Calculated properties

## Mo(C5H5)(CO)3H as a crystalline solid, molecular solid crystallizing in P21/c, primitive cell containing 4 formula units
rev-vdW-DF2 results
remark: this method missed its lab check on differences between like compounds; probably too high, as the crystal has no thermal expansion or disorder
sublimation entropy ΔS_sub at 298 K and 1 bar: 199 J/(mol K)

## gas-phase reaction Ti(C5Me5)(NEtMe)3 → Ti(C5Me5)(NEtMe)2 + NEtMe
a collision-limit estimate on r2SCAN-D4//PBE0-D3(BJ) results
remark: not checked against measurements
upper bound on log10(k∞/s⁻¹) at 200 °C: -6.6
upper bound on log10(k∞/s⁻¹) at 300 °C: -1.7
upper bound on log10(k∞/s⁻¹) at 400 °C: 1.7

## quartz (SiO2) (P3_221), complex formed by fluorine in an interstitial position and hydrogen in an interstitial position, most stable geometry for each charge state
r²SCAN results
remark: the pair may not be bound; not checked against measurements
relaxation volume in charge state -2 with the Fermi level at the valence band maximum: 26.1 Å³
trace of the relaxation volume tensor for q = -2, E_F at the CBM: -3.7 Å³
biaxial strain coefficient of the formation energy ((001) plane, tensile strain positive) in charge state -2, Fermi energy at the valence-band maximum: -107 meV/%
minimum ∂E_form/∂ε over orientations, uniaxial tension along [100] with lateral relaxation, charge state -2, Fermi level at E_v: -49 meV/%
formation energy change per unit tensile strain under [100] uniaxial stress, highest value over orientations, q = -2, E_F at the valence band maximum: -40 meV/%

## SiO2/4H-SiC(1-100), Si atom (bonded to 3 O at 1.62 to 1.63 Å and 1 C at 1.87 Å; 0.5 Å into the amorphous SiO2 from the interface) in a stack
PBEsol ΔSCF on HSE06 geometries results
remark: atoms' shifts narrowly missed their lab check; one small model of the interface; the frozen core made Si's shifts 12% too large in test molecules; includes this model's interface dipole
Si 2p core-level shift with respect to the mean binding energy in the 4H-SiC interior: 1.51 eV
initial-state contribution to the Si 2p core-level shift relative to the mean line inside the 4H-SiC: 0.65 eV
screening contribution to the Si 2p binding energy shift relative to the average in the 4H-SiC interior: 0.86 eV

## a-InGaZnO4 (cooling rate 3 K/ps), O atom (bonded to 2 In and 1 Ga; 3.92 Å from the defect) at interstitial H (charge -1; as H on metal; nearest metals Zn at 1.7 Å, In at 2.0 Å, Ga at 2.4 Å, Zn at 3.0 Å and Ga at 3.1 Å)
HSE06 on r2SCAN geometries results
remark: such values missed their lab check; a learned potential made the glass; usually not the lowest form at this charge; the sign means little, as η is near 1
¹⁷O C_Q: 4.88 MHz

## Si(CH3)3(N(C(CH3)(NCH(CH3)2))(CH(CH3)2)) adsorbed on Cu(111)
rev-vdW-DF2 results
maximum C-C bond length within the adsorbate: 1.53 Å
longest C-N bond length in the adsorbate: 1.48 Å
d(N–Si) in the adsorbate: 1.80 Å
longest Si-C bond length in the adsorbate: 1.89 Å

## decomposition of surface-bound SiH2Br to surface-bound SiH2 and bromine adatom on Mo(321)
optB88-vdW//rev-vdW-DF2 results
remark: the same calculation in rev-vdW-DF2 missed its lab check
activation energy from the adsorbed reactant: 0.14 eV

## dissociative electron attachment to gas-phase SbF2Cl yielding SbFCl⁻ + F
B2GP-PLYP-D3(BJ)//ωB97X-D3(BJ) results
remark: not checked against measurements; a ground state's spin is unsure
0 K thermochemical limit for the reaction: 3.17 eV

## diamond (C), substitutional aluminum, charge state +1, 2 unpaired electrons
HSE06 (partly with r2SCAN force constants) + T-matrix results
remark: not checked against measurements; leaves out scattering by the defect's spin or reorientation; rough, as its spin state depends on the k-points
phonon-scattering resonance frequency f_res: 10 THz

## unsupported 8-cation-layer (101) slab cleaved from ferroelectric o-HfO2 (Pca21), P along c, 1 Cl⁻ added to the P+ surface and 1 H⁺ to the P− surface per 36 Å²
r2SCAN+rVV10 results
remark: not checked against measurements
effective coordination number (ECN) in cation layer 7, counting from the positively polarised face: 6.5
effective coordination number (ECN) in cation layer 8, counting from the positively polarised face: 5.1

## 4H-SiC (P63mc), Se on C's site, on the hexagonal site of C, net spin 0 μB at charge +2 and 1 μB at charge +1
r²SCAN results
remark: from an extrapolated curve; such barriers missed their lab check, and real ones can be far lower
classical e⁻ capture barrier (CCD curve crossing, q_initial = +2): 0.02 eV
Marcus electron-capture barrier, q = +2: 0.00 eV
ΔE_b for h⁺ capture (Marcus), initial charge state +1: 1.08 eV

## beta-Si3N4 (P63/m), C on N's site next to interstitial O, charge +2, spin 1/2, on the N site with 3 Si at a mean 1.73 Å, about C1 symmetry, nucleus: Si with 3 N at 1.70 to 1.72 Å and 1 C at 1.85 Å, 1.85 Å from the atom with the most spin
HSE06 results
spin-up minus spin-down electron count in the atom's Voronoi cell: 0.001 electrons
s-projected spin magnetization within the atom's PAW sphere: -0.004 electrons
atomic p spin population ρ_p (PAW sphere): -0.010 electrons
integrated d spin density inside the atomic PAW sphere: 0.004 electrons

## amorphous indium gallium zinc oxide with an atomic ratio of In:Ga:Zn = 3:1:2, In atom (bonded to 5 O at 2.08 to 2.22 Å), quenched sample no. 7, free of defects
r²SCAN results
remark: such values missed their lab check, which had only other elements; a learned potential made the glass
¹¹⁵In quadrupole coupling C_Q (eQV_zz/h): 117 MHz
electric-field-gradient (EFG) asymmetry η: 0.66

## Au (Fm-3m), freestanding [100]-oriented nanowire, 1.07 nm in diameter,, 21 atoms/cell, 300 K, I ∥ wire axis
PBEsol on rescaled r2SCAN geometries results
remark: not checked against measurements
ballistic conductance at -0.2 eV relative to the Fermi level: 9.96 G₀
ballistic conductance at -0.1 eV relative to the Fermi level: 10.3 G₀
ballistic conductance at +0.1 eV relative to the Fermi level: 11.7 G₀
ballistic conductance at +0.2 eV relative to the Fermi level: 11.7 G₀

## sp²-bonded amorphous phase of BN, one He atom, lowest-energy site in one cell, centered 3.08 Å from the nearest atom of the pristine glass, shortest contact He–B 3.08 Å
r2SCAN on r2SCAN+rVV10 geometries results
remark: not checked against measurements; the glass is a bond-switching model
dissolution energy (referenced to the free gas, negative if favorable): -0.01 eV

## tetragonal-phase (P4mm) BaTiO3(001) with RuO2-terminated SrRuO3(001) top and bottom contacts shorted together, monodomain ferroelectric of 17 cation planes with BaO terminations, biaxially strained by -3%, cubic-perovskite-type SrRuO3 epitaxially strained to it, atomically sharp interfaces
TASK on r2SCAN+rVV10 geometries results
remark: not checked against measurements; sensitive to the k-mesh; sensitive to spin; carriers spilled into the film in r2SCAN+rVV10, so barriers and fields reflect a pinned band edge, not the interface
E_⊥ in the film (normal to the film plane, negative if opposing P): -4.7 MV/cm

## Cl-for-Al substitution at the CSL interface of NiAl(110) and 3C-SiC(111) (Si-terminated), one solute atom per 1.16 nm², with SiC strained 1.4% and -0.6% to fit a 10:14 surface-cell match at 10.9° rotation
RPBE results
remark: the same calculation in r2SCAN missed its lab check; an idealized interface, with no sites tried inside the SiC
Rice-Wang strengthening energy per solute atom (positive = strengthening, negative = embrittling), solute remaining on the NiAl surface: -1.37 eV

## SiMe2(NMe2)2 adsorbed on Si0.5Ge0.5(100), with OH on each dimer's Si and H on its Ge, on alternate sides of the row, coverage 0.82 per nm², intact
RPBE-D3//r2SCAN+rVV10 results
remark: not checked against measurements; one random arrangement of the alloy
adsorption energy, negative when adsorption is favourable: -0.88 eV

## a Ga dangling bond (backed by three N) near the interface of SiO2 on the polar faces of GaN, 0.7 Å into the GaN from interface 1, the Ga face, (0001), of GaN against SiO2, total charge 0, reaction: Ga• + H2O → Ga-OH + H
LC-ωPBE results
remark: one path at one site in one model; the released atom ends up bonded, not free; an end point may not be fully relaxed; may include a change elsewhere in the stack; not checked against measurements
relative energy of the initial state (zero: separated neutral dangling bond and H2O gas molecule): -1.36 eV
transition-state energy relative to the isolated neutral dangling bond and gas-phase H2O: 0.47 eV

## gas-phase ion-pair formation e⁻ + Mg(OH)(OEt) → Mg(OEt)⁺ + OH⁻ + e⁻
ωB97M-V//ωB97X-D3(BJ) results
remark: not checked against measurements
0 K thermochemical limit for the reaction: 10.16 eV

## Mg and Ti co-doped wurtzite GaN (8.33% and 8.33% of cation sites, respectively), (0001) film, 0% epitaxial strain, one Ga40Mg4Ti4N48 SQS supercell, single-domain state
LDA results
remark: the same calculation in r2SCAN+rVV10 missed its lab check
effective d33 of a film clamped by its substrate, along the film normal: 3.06 pm/V

## bixbyite In2O3, chromium in an interstitial position
DD-RSH-CAM results
remark: this charge state isn't settled
distance between Cr and its nearest neighbor O in the +6 charge state: 1.75 Å
distance between Cr and its nearest neighbor O in the +3 charge state: 1.98 Å

## clean Ru(0001) surface, reaction [C2H3O2]* + Ru(chd)(CO)3 → [C2H3O2]Ru(chd)(CO)2* + CO (Ru(chd)(CO)3 = tricarbonyl(1,3-cyclohexadiene)ruthenium) at a full inhibitor layer of acetic acid (bound by AcOH → C2H3O2* + ½ H2; 7.6 per nm²), supercell area of 1.57 nm²
r2SCAN+rVV10 results
remark: an unconfirmed saddle
interatomic distance between the reacting ruthenium and oxygen atoms at the transition state: 2.82 Å
interatomic distance between the reacting ruthenium and carbon atoms at the transition state: 2.82 Å

## the gas-phase dissociative ionization e⁻ + PH2(NCO) → PH(NCO)⁺ + H + 2 e⁻
r2SCAN-D4//ωB97X-D3(BJ) results
remark: not checked against measurements
0 K thermochemical limit for the reaction: 11.81 eV